The etch step (*NH)Si(CH3)3 + HF(g) + H2O(g) → *NH2 + H2O(g) + SiF(CH3)3(g) (HF breaking the last Si-N back bond, with H2O as the proton's relay) on α-cristobalite SiO2(101) with 4.9 single silanols per nm² (1.63 nm² cell) was studied in r²SCAN+rVV10 (remark: a proton is already shared or passed in the adsorbed state), where its zero-point contribution to the pre-reaction co-adsorption energy of the two molecules equals 0.20 eV.

The etch step (*Ge)GeF3 + HF(g) + H2O(g) → *GeH + GeF4(g) + H2O(g) (HF breaking the last Ge-Ge back bond, with H2O as the proton's relay; once the site has reacted with 2 HF) on H-covered Ge(111) with one adatom bound to each topmost Ge (1.25 nm² cell) was studied in r²SCAN+rVV10, where its zero-point contribution to the pre-reaction co-adsorption energy of the two molecules equals 0.18 eV.